Computed values

tin phosphide Sn₄P₃ (R-3m), (0001)-oriented surface
functional: PBEsol
surface energy: 0.43 J m-2

thallium erbium selenide Tl₃ErSe₃ (R-3), (0001)-oriented surface
functional: r²SCAN
surface energy: 0.07 J m-2

calcium gold germanide Ca₂Au₆Ge₃ (P-62m), (21-30)-oriented surface
functional: r²SCAN
remark: perhaps lowered by a distortion
surface energy: 0.78 J m-2

(001) orthorhombic perovskite PrInO₃ surface
functional: r²SCAN
surface energy: 1.33 J m-2